formula	symmetry	method	result
Cd1 F6 Fe2	P4_2/mnm	r2SCAN+U	minimum Fe–F interatomic distance 2.02 Å; minimum Cd–F interatomic distance 2.16 Å
Ca2 Sb1	P4/nmm	r2SCAN+rVV10	minimum Ca–Sb interatomic distance 3.18 Å